First-principles data

Within rev-vdW-DF2, the band of the Si-Cl stretch of Cl bonded to Si (one mode per cell) at the reacting site after the step SiH2Cl2(g) → SiH2Cl* + Cl* (at neighbouring atoms of two dimers in one row (bare Ge and bare Ge)) on otherwise H-terminated Si(001)-2×1 (2.4 nm² cell) (remark: the product may have lower forms) is found to have a harmonic frequency of 526 1/cm.

Within rev-vdW-DF2, the band of the Hf-Cl stretch of Cl bonded to Hf (2 modes per cell) at the reacting site after the step O-HfCl3* + H2S → O-HfCl2(SH)* + HCl (earlier: HfCl4 binds at O-H and loses Cl as HCl) on (101) surface of α-cristobalite SiO2 with 4.9 Q³ silanols/nm² (1.6 nm² cell) (remark: such values missed their lab check in r2SCAN+rVV10; the product may have lower forms; less sure, as it couples to atoms that were held) is found to have an intensity-weighted average harmonic wavenumber of 351 1/cm.